{"compound": "HfVS2Te2", "system": "nanosheet", "method": "HSE03", "remark": "doubtful: this k-mesh is coarse for a metal", "work function [eV]": 5.72}
{"compound": "Ta4Au", "system": "slab model of the (001) surface, about 11 Å thick ({110} on the underlying cubic axes), with V for the outermost Ta", "method": "mBEEF", "work function [eV]": 4.31}
{"compound": "Ag2GaAl4", "space_group": "R-3m", "system": "(11-20) surface plane, 6.0 Å film", "method": "PBEsol", "work function [eV]": 4.36}
{"compound": "Nb8Ru", "space_group": "I4/mmm", "system": "(101) surface plane, 6.1 Å film", "method": "PBEsol", "work function [eV]": 3.73}
{"compound": "YAu2Al2", "space_group": "I4/mmm", "system": "(100) surface plane, 8.2 Å film", "method": "r2SCAN+D3(BJ)", "work function [eV]": 4.27}
{"compound": "V2WRh", "space_group": "P4/mmm", "system": "(110) surface plane, 8.6 Å film", "method": "r2SCAN+SOC", "work function [eV]": 4.71}
{"compound": "orthorhombic UB2C", "system": "(001) surface plane, 12.2 Å film", "method": "SG4", "work function [eV]": 4.37}
{"compound": "AuGa", "space_group": "P63/mmc", "system": "(11-20) surface plane, 7.7 Å film", "method": "r²SCAN", "work function [eV]": 4.37}
{"compound": "KSrBi", "space_group": "P63/mmc", "system": "(10-10) surface, 10.2 Å film", "method": "HSE06", "remark": "doubtful", "work function [eV]": 3.65}
{"compound": "HfTiV2O8", "system": "slab model of the (100) surface, about 10 Å thick (on the ordered crystal's own axes), with Se for the outermost O", "method": "r²SCAN", "work function [eV]": 6.08}
{"compound": "CoNiGe", "system": "(10-10) film, about 11 Å thick (on the ordered crystal's own axes), with Pt for the outermost Co", "method": "PBEsol", "work function [eV]": 5.18}
{"compound": "Hf3Zn2In", "space_group": "P4/mmm", "system": "(101) surface plane, 11.7 Å film", "method": "PBEsol", "work function [eV]": 4.07}
{"compound": "Nb2Ti3C5", "space_group": "C2/m", "system": "(100) surface, 8.9 Å film", "method": "LDA", "work function [eV]": 3.82}
{"compound": "Ti2Rh", "space_group": "Cmcm", "system": "(001) surface plane, 10.9 Å film", "method": "PBEsol", "work function [eV]": 4.40}
{"compound": "LaRhPdGa2", "space_group": "P4/nmm", "system": "(100) surface plane, 6.5 Å film", "method": "r2SCAN+SOC", "work function [eV]": 3.81}
{"compound": "Ti4NbGa3", "space_group": "I4/mmm", "system": "(100) surface plane, 8.7 Å film", "method": "HSE06", "work function [eV]": 4.58}